| Compound | Space group | Case | Method | Remark | Result |
|---|---|---|---|---|---|
| InAlSbAs | Pmm2 | - | TPSS | - | mean atomic volume 29.2 Å^3/atom |
| CsNa2SbSe4 | I-42m | +0.8% uniaxial strain along [100] | GGA-PBEsol | - | electron band mass 0.72 m₀ |
| tetragonal BiPt6Cr | P4/mmm, no. 123 | - | PBEsol+DMFT | - | largest long-lived d-shell local moment in the paramagnetic state 3.900 Bohr magnetons; maximum equal-time d-shell moment 4.056 Bohr magnetons |
| trigonal TaNbSi3C5 | P3m1, no. 156 | - | vdW-DF-C09 | - | calculated band gap Eg 0.00 eV |
| monoclinic AlSc2YN4 | C2/m, no. 12 | (010)-plane biaxial strain: -1% | r²SCAN | - | unit-cell edge length a 10.47 Å; lattice parameter b 3.204 Å; unit-cell parameter c 5.520 Å; density ρ 4.760 g cm⁻³; average nearest-neighbor distance ⟨dNN⟩ 2.189 Å; minimum first-shell distance around Sc 2.160 Å |
| tetragonal Au2NiMg3 | P4/mmm, no. 123 | - | HSE | - | DOS near EF (about ±0.2 eV) 0.270 states/eV per atom |
| tetragonal Ta2AlTiO8 | I-4, no. 82 | - | SevenNet-l3i5 (machine-learned potential) | - | mean atomic volume 10.2 Å^3/atom |
| triclinic C6Al2Cl10N2S4 | P-1, no. 2 | at a pressure of 2 GPa | r²SCAN+D3(BJ) | - | directional harmonic mean hole mass ⟨1/mh*⟩⁻¹ 3.391 m₀ |
| tetragonal Cu2BeSiTe4 | I-42m, no. 121 | - | mBEEF | - | mean atomic volume 24.7 Å^3/atom |
| Sn3CuNi2 | R-3c | on the lattice of Sn3CuAg2 | r²SCAN | - | calculated band gap Eg 0.00 eV |
| triclinic CH3F2NOS | P-1, no. 2 | at a pressure of 0.5 GPa | r²SCAN+D3(BJ) | without LO-TO splitting | highest optical phonon frequency at Γ 3161 1/cm |
| monoclinic GaSr2Se4 | P2_1/c, no. 14 | - | rev-vdW-DF2 | - | mean atomic volume 27.9 Å^3/atom |